First-principles data

r²SCAN with HSE06 band edges run on Aurivillius-phase SrBi2Ta2O9 in Cmc21, interstitial Pt (remark: a lower state may be missing) finished: ZPL energy for electron capture by the +4 charge state = 2.35 eV, Franck-Condon shift dFC for capture of an electron by a center of charge +4 = 0.63 eV, emission bandwidth at 300 K for electron capture by a center of charge +4 = 0.54 eV
HSE06 run on ordered AlSb0.75As0.25 in P-43m, Pb atom occupying an Al lattice site, chemically ordered alloy (remark: this method missed its lab check on levels) finished: 0–0 transition energy for hole capture starting from charge state 0 = 1.01 eV, Franck-Condon shift dFC for capture of a hole by a center of charge 0 = 0.16 eV, mean phonon energy Eph for capture of a hole by the 0 charge state = 24 meV, lower bound on the Huang–Rhys factor S for hole capture in charge state 0 = 6.7, classical barrier for nonradiative hole capture in charge state 0 = 1.14 eV, PL peak position for radiative hole capture by the 0 charge state = 0.85 eV
HSE06 run on cubic CaF2, Rh atom occupying a Ca lattice site finished: 0–0 transition energy for hole capture starting from charge state -1 = 6.22 eV, Franck-Condon shift dFC for capture of a hole by a center of charge -1 = 1.90 eV, mean phonon energy Eph for capture of a hole by the -1 charge state = 41 meV, lower bound on the Huang–Rhys factor S for hole capture in charge state -1 = 46.7, classical barrier for nonradiative hole capture in charge state -1 = 2.46 eV, PL peak position for radiative hole capture by the -1 charge state = 4.32 eV
r²SCAN+rVV10 with HSE06 band edges + a polaron self-interaction correction run on α-MoO3 in Pnma, Br on O's site, on the 4c site with 1 Mo neighbours at a mean 1.67 Å (remark: a lower state may be missing; this method missed its lab check on levels) finished: 0–0 transition energy for hole capture starting from charge state 0 = 2.20 eV, Franck-Condon shift dFC for capture of a hole by a center of charge 0 = 0.56 eV, mean phonon energy Eph for capture of a hole by the 0 charge state = 81 meV, lower bound on the Huang–Rhys factor S for hole capture in charge state 0 = 6.9, classical barrier for nonradiative hole capture in charge state 0 = 1.21 eV, emission linewidth at 300 K for hole capture by the 0 charge state = 0.52 eV